formula, space group, case, method, remark, result
the Σ77 (645)[11-2] symmetric tilt grain boundary in diamond-cubic Si, -, -, r²SCAN, "from thin grains and few k-points, so it can be tenths of an eV off; may depend on the cell's size", calculated gap energy E_g 0.82 eV
C, Fd-3m, "in shear on (110) along [1-10], other stresses relaxed", r²SCAN, on a k-mesh that may miss the band edges, calculated E_gap (shear strain = 38.5%) 0.00 eV; calculated E_gap (shear strain = 40.2%) 0.00 eV; calculated E_gap (shear strain = 42%) 0.00 eV; calculated E_gap (shear strain = 45.5%) 0.00 eV
Σ11 (332)[1-10] symmetric tilt grain boundary in diamond-cubic Ge, -, -, r²SCAN, "from thin grains and few k-points, so it can be tenths of an eV off; may depend on the cell's size", calculated gap energy E_g 0.24 eV
GaAs, "F4̄3m, #216", "stretched along [111] with all other stress components relaxed to a constant 8 GPa hydrostatic pressure, stress and strain in excess of their hydrostatic values", r²SCAN, on a k-mesh that may miss the band edges, calculated band gap at 12.5% tensile strain 0.00 eV; calculated band gap at 15% tensile strain 0.00 eV; calculated band gap at 17.5% tensile strain 0.00 eV; calculated band gap at 20% tensile strain 0.00 eV; calculated band gap at 21.4% tensile strain 0.00 eV; calculated band gap at 22.5% tensile strain 0.00 eV
GaN, P63mc, "ordered alloy with Al on 1 of 6 Ga sites, wurtzite structure, neutral Ga5AlN6 cell of symmetry P31m, in tension along [0001], other stresses relaxed", r²SCAN, on a k-mesh that may miss the band edges, "calculated energy gap E_g at 12.5% elongation (top of the filled states to bottom of the empty states, vanishing if the solute adds free electrons or holes) 1.33 eV; calculated energy gap E_g at 13.6% elongation (top of the filled states to bottom of the empty states, vanishing if the solute adds free electrons or holes) 1.25 eV; calculated energy gap E_g at 15% elongation (top of the filled states to bottom of the empty states, vanishing if the solute adds free electrons or holes) 1.20 eV; calculated energy gap E_g at 17.5% elongation (top of the filled states to bottom of the empty states, vanishing if the solute adds free electrons or holes) 1.50 eV"
AlN, "P6₃mc, #186", "ordered alloy with magnesium at a site fraction x = 1/8 on the aluminum sublattice, WZ structure, P3m1 Al₇MgN₈ cell, charge state q = 0, (101̄0)[1̄21̄0] shear loading, other σ_ij = 0", r²SCAN, on a coarse k-mesh that may miss the band edges, E_LUMO − E_HOMO at the r²SCAN σ_max (0 in case of carrier doping by the impurity) 0.00 eV
InP, "F4̄3m, #216", "stretched along [100] with all other stress components relaxed to a constant 4 GPa hydrostatic pressure, stress and strain in excess of their hydrostatic values", HSE06 on r²SCAN geometries, past the first instability in r2SCAN; on a coarse k-mesh that may miss the band edges, bandgap at the r2SCAN peak stress 0.00 eV